Computed values

With LAK on r2SCAN geometries, we obtain for a Ga atom (bonded to 4 O; 3.53 Å from the defect) at interstitial H (charge +1; as a hydroxyl; nearest metals Ga at 2.5 Å, In at 2.8 Å, In at 2.9 Å, In at 3.0 Å and In at 3.0 Å) in amorphous InGaZnO4 of low density (4.75 g/cm³) (remark: such values missed their lab check; a learned potential made the glass; includes a lasting rearrangement of the glass) a quadrupole coupling C_Q of ⁷¹Ga of 25.5 MHz.